Computed values

Task: estimate the r²SCAN result for an O atom (bonded to 3 In; to 4 In without the defect; 3.02 Å from the defect) at an O vacancy (charge 0; the missing O was bonded to 4 In; nearest metals In at 1.9 Å, In at 2.1 Å, In at 2.3 Å, In at 2.8 Å and In at 3.9 Å) in amorphous In2O3 (remark: not checked against measurements; a learned potential made the glass; the structure isn't a minimum in HSE06; it may ionize in a larger cell; with the core hole its sign may differ).
Answer: O 1s XPS binding energy shift (initial-state approximation) referenced to the mean of all O sites in the defect-free film 0.03 eV and O 1s binding energy shift without final-state effects, relative to the same atom in the absence of the defect -0.26 eV

Task: estimate the DFT-LDA result for a bilayer of GaSe-type GaInSe2 (Se-In-Ga-Se from the bottom) on SnSe2 in AbC BccB stacking (sites lettered from the bottom, anions in capitals, strained to a common lattice) (remark: not checked against measurements).
Answer: energy relative to AbC AbbA stacking 8.46 meV per unit cell, vertical distance between the nearest atomic planes of adjacent layers 2.925 Å, electrostatic potential step Δφ across the slab (vacuum above minus below) 330.0 mV, interlayer shear frequency ω_S in the rigid-layer model 14.7 cm⁻¹ and out-of-plane rigid-layer mode frequency 27.6 cm⁻¹

Q: What does r2SCAN on r2SCAN+rVV10 geometries give for a surface Al atom (bonded to 9 Al, and to C of the adsorbate; level with the adsorbate-free surface's top heavy atom) beside the adsorbed product of the step Ni(CO)4 → Ni(CO)3* + CO* on uncovered (111) face of aluminum (coverage 0.91 per nm²) (remark: the product may have lower forms)?
A: The ground-state Bader charge of Al is 0.57 e and the q_Bader(Al) with the core hole (hole charge included) is -0.77 e.

Q: What does optB86b-vdW on r2SCAN geometries give for Pd on Nb's site in Nb2N (P-31m) (rich limits set by the pure elements or spontaneous vacancies, ignoring other compounds) (remark: not checked against measurements)?
A: The dissolution energy of Pd from bulk Pd (Nb-rich) is 2.32 eV and the dissolution energy of Pd from bulk Pd (N-rich) is 0.75 eV.

Q: What does HSE give for Cd on C's site in C (Fd-3m) (charge -1, spin 1/2, about C3v symmetry, nucleus: C with 3 C at 1.49 Å and 1 Cd at 1.94 Å, with the most spin)?
A: The principal ¹³C hyperfine coupling constant of smallest magnitude is 15.7 MHz, the ¹³C hyperfine principal value A_2 (intermediate in magnitude) is 15.7 MHz, the largest-magnitude principal component of the carbon-13 HFC tensor is 184 MHz and the core spin-polarisation contribution to the ¹³C Fermi contact term is -67.9 MHz.

Q: What does LAK on r2SCAN geometries give for an O atom (bonded to 3 In and 1 Ga; 2.59 Å from the defect) at an O vacancy with one H 3.9 Å away (charge -1; as H on metal; the missing O was bonded to 1 In, 2 Ga and 1 Zn; the metals nearest to the vacant site are Ga at 1.8 Å, In at 2.0 Å, In at 2.2 Å, Zn at 2.5 Å and In at 3.2 Å) in amorphous 1:2:1 indium-gallium-zinc oxide (remark: such values missed their lab check; a learned potential made the glass; the structure isn't a minimum in HSE06; metals trap two of the electrons, and in HSE06 such forms are almost never as stable as charge +1)?
A: The NQCC C_Q for ¹⁷O is 1.64 MHz.

Q: What does r²SCAN give for a Zn atom (bonded to 4 O at 1.88 to 2.00 Å) in amorphous 1:1:4 indium-gallium-zinc oxide (defect-free, quenched sample 6) (remark: such values missed their lab check; a learned potential made the glass)?
A: The zinc-67 quadrupolar coupling C_Q is -17.3 MHz and the electric-field-gradient (EFG) asymmetry η is 0.46.

Q: What does transition-state theory with Eckart tunneling on ωB97M-V//ωB97X-D3(BJ) give for the gas-phase proton-transfer reaction IrF6 + CH3SH → Ir(CH3S)F5 + HF (remark: this method missed its lab check on rates; one step's saddle wasn't found in DFT; needs a change of spin, so may be far slower; strong spin-orbit coupling is left out)?
A: The log10 of the reaction efficiency per collision at 100 °C in the high-pressure limit, quartet path is -3.8, the log10 of the reaction efficiency per collision at 200 °C in the high-pressure limit, quartet path is -3.6, the log10 of the reaction efficiency per collision at 300 °C in the high-pressure limit, quartet path is -3.5 and the log10 of the reaction efficiency per collision at 400 °C in the high-pressure limit, quartet path is -3.5.

Task: estimate the rev-vdW-DF2//r2SCAN+rVV10 result for MeOH adsorbed on hydroxylated monoclinic ZrO2(-111), with 2.3 terminal OH, 2.3 bridging OH and 2.3 H2O per nm² (coverage 0.75 per nm², intact) (remark: not checked against measurements).
Answer: energy of adsorption, negative when adsorption is favorable -1.02 eV

Q: What does r2SCAN on r2SCAN+rVV10 geometries give for an F atom (bonded to Xe) of intact adsorbed XeF2 on bare, unpassivated (-111) surface of the monoclinic polymorph of HfO2 (coverage 0.76 per nm²) (remark: at best metastable, as a reacted form is lower)?
A: The ground-state Bader charge of F is -0.55 e.

Task: estimate the LC-ωPBE-D3(BJ)/SMD//B3LYP-D4 result for the breaking of the germanium-hydrogen bond in Ge(GeH3)(SiH3)2-H (a molecular model of SiGe) by the F⁻ ion in water (3 further explicit waters, etchant at 1 mol/L, direct path with no adduct) (remark: this method missed its lab check; the change with temperature is unreliable; ωB97M-V's barriers for Ge and SiGe are far above those from measured etch rates).
Answer: base-10 logarithm of the per-bond Eyring rate in s⁻¹ at 80 °C and an etchant concentration of 1 mol L⁻¹ -16.6

Q: What does r2SCAN+rVV10//rev-vdW-DF2 give for HCOOH* → HCOO* + H* on Mo(110) already carrying 2.7 × 10¹⁴ N(CH3)2/cm² (1.12 nm² cell) (remark: the same calculation in rev-vdW-DF2 missed its lab check on clean surfaces' barriers)?
A: The E_a from the adsorbed reactant is 0.36 eV, the reverse activation energy relative to the separately adsorbed products is 1.88 eV and the ΔΔE_TS (covered − clean, each vs. gas phase) is -0.15 eV.

Task: estimate the r²SCAN result for a Br_{i} center in AuAl2 (purple plague) (Fm-3m) (most stable site, Br next to 4 Al and 1 Au, host Au displaced off the lattice sites).
Answer: partial charge on bromine from Bader analysis -1.04 e and Bader atomic volume of bromine 29.0 Å³

Q: What does TASK on r2SCAN geometries give for InGaZnO4 (R3m) with Ge on 4% of the Zn sites (4.9×10²⁰ cm⁻³) (crystal with Ga and Zn in separate layers, periodic array of neutral dopants, at the undoped r2SCAN lattice, no spin-orbit coupling) (remark: the same calculation in HSE06 missed its lab check)?
A: The Burstein–Moss shift ΔE_BM (undoped host, rigid bands, same electron concentration) is 1.058 eV, the optical mass for the same number of electrons added to the frozen bands of the undoped host is 0.424 mₑ and the unscreened ħω_p (undoped host, rigid bands, same electron concentration) is 1.79 eV.

Q: What does DFT-LDA give for tetragonal (P42/nmc) HfO2 with Gd on 12.5% of the cation sites and compensating vacancies on 3.12% of the O sites (clamped to the polar phase's (001) plane at -2% biaxial strain, in its own lowest orientation, one quasi-random Hf28Gd4O62 cell) (remark: the same calculation in r2SCAN+rVV10 missed its lab check; the tetragonal cell is distorted, and is tetragonal only on average)?
A: The energy above the polar Pca2_1 film is -31.1 meV per formula unit.

Task: estimate the HSE06 ΔSCF on r2SCAN+rVV10 geometries result for a C atom (bonded to 2 C and N) of intact adsorbed aniline on clean (111)-oriented Cu2O surface (coverage 0.81 per nm²) (remark: its lab check passed, but had no case like this; another termination may be more stable; the surface is metastable, as it has a lower form; includes a rearrangement of the slab; less sure, as electrons probably drifted into a level that the hole pulls down).
Answer: BE(C 1s) relative to E_vac of the surface prior to adsorption (single-line experimental calibration) 291.28 eV

Q: What does HSE give for a Cu_{Si} center in 3C-silicon carbide (F-43m) (3C polytype, charge +1, spin 1, about C3v symmetry, nucleus: C with 3 Si at 1.89 Å and 1 Cu at 2.03 Å, 2.03 Å from the atom with the most spin)?
A: The principal ¹³C hyperfine coupling constant of smallest magnitude is -3.40 MHz, the ¹³C hyperfine principal value A_2 (intermediate in magnitude) is 4.42 MHz, the largest-magnitude principal component of the carbon-13 HFC tensor is 4.42 MHz and the core spin-polarisation contribution to the ¹³C Fermi contact term is 0.40 MHz.

Q: What does ωB97M-V/C-PCM//B3LYP-D4 give for the aqueous oxidation of the Si-Ge bond of SiH2(GeH3)-GeH3 (a cluster model of SiGe) by Cl2 (3 further explicit waters, etchant at 1 mol/L, one-step oxidation) (remark: this method missed its lab check; ωB97M-V's barriers for Ge and SiGe are far above those from measured etch rates)?
A: The Gibbs energy of activation at 25 °C taken as the largest increase from the reactants or any preceding minimum is 131.5 kJ mol⁻¹ and the base-10 logarithm of the per-bond Eyring rate in s⁻¹ at 25 °C and an etchant concentration of 1 mol L⁻¹ is -10.2.

Task: estimate the r2SCAN+rVV10 result for the etch step (*Sb)2(*SbF)GaF → the surface without it + GaF(g) (GaF leaving; once the site has reacted with 1 F2) on bare GaSb(110) (1.58 nm² cell) (remark: not checked against measurements; it's only for a move to another site; the saddle may be that of another motion).
Answer: activation energy E_a 1.75 eV, activation energy of the reverse reaction, measured from the adsorbed products 0.86 eV and highest overall barrier between any state and a later state, with the desorption step counted 1.88 eV

Q: What does PW6B95-D3(BJ)//ωB97X-D3(BJ) give for an intermediate of the gas-phase ligand exchange Sc(Me-amd)3 + AlH3 → ScH(Me-amd)2 + AlH2(Me-amd) (singlet, with both the old and the new bonds; Me-amd: N,N'-dimethylacetamidinate) (remark: not checked against measurements)?
A: The H − H(separated reactants) at 298 K is -171.9 kJ mol⁻¹.

Q: What does PBEsol on HSE06 geometries give for the (Zn_{Ga}–Mg_{Ga}) defect complex in cubic gallium phosphide (charge -1, spin 1/2, about Cs symmetry, nucleus: P with 4 Ga at 2.35 to 2.37 Å, 3.73 Å from the atom with the most spin, mean of 2 alike) (remark: probably depends on the cell's size; the isotropic part lacks core polarization; in a test radical the isotropic part was over 25% off the all-electron value)?
A: The ³¹P Fermi contact hyperfine constant is 8.56 MHz and the b(³¹P) (A∥ = a + 2b) is 10.6 MHz.

Task: estimate the LAK on r2SCAN geometries result for an In atom (neighbours O at 1.99, 2.07 and 2.10 Å; nearest metal In at 2.99 Å; 2.8 Å from the defect) at an O vacancy holding one H (charge 0; as H on metal; the missing O was bonded to 3 In; nearest metals In at 2.1 Å, In at 2.2 Å, In at 2.8 Å, In at 2.9 Å and In at 3.5 Å) in amorphous indium-zinc oxide (2:1 In:Zn) (remark: a learned potential made the glass; the structure isn't a minimum in HSE06; this form is never the stable one in HSE06).
Answer: s-like net spin within the atom's PAW radius 0.057 electrons, spin-up minus spin-down p occupancy of the atom's PAW sphere 0.062 electrons and d-projected spin population within the atomic PAW sphere 0.007 electrons

Task: estimate the transition-state theory with Eckart tunneling on PW6B95-D3(BJ)//ωB97X-D3(BJ) result for gas-phase abstraction from Ti(CH3)Cl3 by atomic chlorine to form Ti(CH2)Cl3 and HCl (remark: not checked against measurements).
Answer: base-10 logarithm of the limiting high-pressure rate constant k_∞ in cm³ molecule⁻¹ s⁻¹ at 100 °C -10.5, base-10 logarithm of the limiting high-pressure rate constant k_∞ in cm³ molecule⁻¹ s⁻¹ at 200 °C -10.7, base-10 logarithm of the limiting high-pressure rate constant k_∞ in cm³ molecule⁻¹ s⁻¹ at 300 °C -10.9 and base-10 logarithm of the limiting high-pressure rate constant k_∞ in cm³ molecule⁻¹ s⁻¹ at 400 °C -11.0

Task: estimate the ωB97M-V with measured sublimation enthalpies and rev-vdW-DF2's formation energy of the solid result for the reaction Al(CH3CH(CH2)CH3)3(g) + Ru(EtCp)2(g) → RuAl(s) + 7/4 EtCpH(g) + 3 CH3C(CH2)CH3(g) + 7/8 C2H4(g) (EtCpH: 1-ethylcyclopentadiene) (remark: this method missed its lab check).
Answer: change in enthalpy on reaction, ΔH, at 298 K 1.30 eV

Q: What does DD-PBE0 on r2SCAN+rVV10 geometries give for Ruddlesden-Popper Ba4Zr3O10 ((001) film at -2% biaxial strain, space group Cmce) (remark: not checked against measurements; the Ruddlesden-Popper cell can't hold tilts that may lower it)?
A: The calculated band gap E_g is 5.40 eV.

Task: estimate the HSE result for C-doped monoclinic ZrO2 (P21/c) with C on 3.12% of anion sites and charge-compensating vacancies on 3.12% of O sites (stress-free, Zr32C2O60 cell) (remark: not checked against measurements).
Answer: calculated band gap E_g (counting any defect levels) 3.47 eV

Q: What does HSE give for the (Ge_{Si}–Ga_{Si}) defect complex in α-quartz silica (P3_221) (charge +1, spin 1, about C1 symmetry, nucleus: O with 2 Si at 1.59 to 1.64 Å, 4.09 Å from the atom with the most spin)?
A: The oxygen-17 hyperfine interaction tensor eigenvalue closest to zero is 2.12 MHz, the ¹⁷O principal hyperfine coupling constant (middle by magnitude) is 2.17 MHz, the ¹⁷O HFC principal value A_ii (greatest in magnitude) is -23.2 MHz and the core correction A_1c to the ¹⁷O Fermi-contact hyperfine coupling is 6.93 MHz.

Task: estimate the r²SCAN result for an O vacancy near the interface of HfO2 on Ge(001) (0.2 Å into the amorphous HfO2 from interface 2, the lower (001) face of Ge against HfO2, at a site bonded to 2 Ge + 1 Hf) (remark: one site in one model; includes a wider rearrangement of the stack; the carrier is trapped on other atoms nearby; a lower structure may be missing; the same calculation in HSE06 missed its lab check).
Answer: effective electron correlation energy, U_eff, of the defect in charge state +1 -0.60 eV

Task: estimate the rev-vdW-DF2 with HSE06 band edges result for a Gd_{B} center in cubic boron phosphide (with the pure elements as reservoirs) (remark: not converged with the cell's size; the guest's 4f shell is frozen; not checked against measurements).
Answer: E_form (E_F at midgap) 5.45 eV and most stable charge state with the Fermi level at midgap 0.00 e

Q: What does transition-state theory on r2SCAN+rVV10 give for one NH3 molecule in GeO2 glass (at one cell's bottleneck, in a ring of 11 Ge and 11 O atoms, centred 2.21 Å from the nearest atom of the undisturbed glass, closest contact H to O 1.84 Å) (remark: not checked against measurements; a learned potential made the glass; a lower path may be missing; uncertain by an order of magnitude or more; a real film may be far more permeable)?
A: The common logarithm of that cell's permeation coefficient in mol/(m s Pa) for a dilute gas at 200 °C is -18.1 and the common logarithm of that cell's permeation coefficient in mol/(m s Pa) for a dilute gas at 400 °C is -17.2.

Task: estimate the harmonic transition-state theory on RPBE//rev-vdW-DF2 result for SiH4* → SiH3* + H* on the Si-terminated NiSi2(111) surface with 7.8 CO/nm² preadsorbed (1.15 nm² cell) (remark: the surface itself rearranges; the layer rearranges into a lower form than its reference; an adsorbed state may be short-lived; the layer has a lower arrangement that the search missed; counts from the reactant's rearranged layer; the top may be too high, as its layer is in a higher form than the reactant's; the layer is metastable; only an estimate, as no saddle converged; the reactant is unbound in this method, so this means little).
Answer: log10 of the forward rate constant in s⁻¹ at 200 °C 3.8, log10 of the forward rate constant in s⁻¹ at 300 °C 5.2 and log10 of the forward rate constant in s⁻¹ at 400 °C 6.2

Q: What does rev-vdW-DF2 give for the reaction WH2Cp2(g) + 20 N2O(g) → W(s) + 10 CO2(g) + 6 H2(g) + 20 N2(g) (remark: this method missed its lab check, putting depositions too far uphill)?
A: The reaction energy without zero-point or thermal corrections is -46.38 eV, the Gibbs free energy of reaction at 200 °C and 1 bar partial pressure of each gas is -58.22 eV, the Gibbs free energy of reaction at 300 °C and 1 bar partial pressure of each gas is -60.32 eV and the Gibbs free energy of reaction at 400 °C and 1 bar partial pressure of each gas is -62.47 eV.